Simulation summary

## ZnPbTe₂, isolated sheet
revPBE+D3(BJ) results
remark: doubtful
VBM depth below vacuum: 5.29 eV

## NiLiO₂ (space group Fd3̄m, no. 227)
DFT-PBEsol results
magnetic moment: 0.25 Bohr magnetons per atom

## AgZnNiPd (space group Cm, no. 8)
DFT-PBE results
mean distance between the zinc site and the 12 closest atoms: 2.747 Å

## B2 InPd, -1.5% axial strain along [001] at fixed cross-section
DFT-PBEsol results
remark: without LO-TO splitting
maximum zone-center phonon frequency (no LO-TO splitting): 152 cm^-1

## AgNaB₂Se₄ (space group I422, no. 97)
PET-OMAD-S (machine-learned potential) results
volume: 18.1 Å^3/atom

## CdMoCs₂F₆ (space group Fm3̄m, no. 225)
DFT-HSE06 results
magnetic moment: 0.22 Bohr magnetons per atom

## NbSSe, isolated sheet
DFT-PBEsol results
electronic density of states near the Fermi level (within about 0.2 eV): 0.879 states/eV per atom
in-plane ⟨Y2D⟩: 92.96 N/m

## SbVO4 (space group Cmmm)
DFT-PBEsol results
density: 5.931 g/cc
mean nearest-neighbor separation: 1.987 Å
a-axis lattice constant: 6.430 Å
unit-cell edge length b: 6.594 Å
cell length c: 3.126 Å
mean distance between the vanadium site and the 6 closest atoms: 1.983 Å
measured: SbVO4 (P42/mnm): density = 5980 kg/m³

## BiLi₇O₆ (space group R3, no. 146)
RPBE results
calculated Eg^dir: 1.960 eV

## GeZrO₄ (space group P4̄m2, no. 115)
LDA+U results
electron effective mass m*: 0.27 m_0

## 1T-TiTe₂ (space group P3̄m1, no. 164), at the lattice parameters of ZrTe₂
PBE+D3(BJ) results
mean nearest-neighbor separation: 2.796 Å
mean distance between the titanium site and the 6 closest atoms: 2.796 Å

## Ag₂S (space group P4₃2₁2, no. 96)
DFT-r2SCAN results
density: 6.811 g/cc
mean nearest-neighbor separation: 2.531 Å
a-axis lattice constant: 4.501 Å
cell length c: 11.93 Å
mean distance between the silver site and the 8 closest atoms: 2.836 Å
measured: Ag2S (argentite/acanthite): density = 7.3 g/cm³